DFT results

1. vanadium nitride (VN) (P-6m2), point defect Mo_i: PBEsol on r2SCAN geometries (remark: not checked against measurements; it pushes an atom of V off its site) solution energy (against bulk Mo) 10.64 eV
2. ZrC (Fm-3m), Zn on Zr's site: PBEsol on r2SCAN geometries (remark: not checked against measurements) solution energy (against bulk Zn and bulk Zr) 6.59 eV
3. zirconium disilicide (ZrSi2) (Cmcm), O trapped at a vacancy of Zr, O neighboring 2 Si, incl. Zr vacancy formation, μ_O from H2O with H2 as product, μ_Zr from pure Zr: r2SCAN meta-GGA (remark: not checked against measurements) solution energy (without zero-point energy) 4.02 eV, solution energy (with zero-point energy) 3.79 eV
4. palladium silicide (Pd2Si) (P-62m), point defect Li_Pd, lowest-energy inequivalent site: RPBE on r2SCAN geometries (remark: not checked against measurements) solution energy (against bulk Li and bulk Pd) -0.07 eV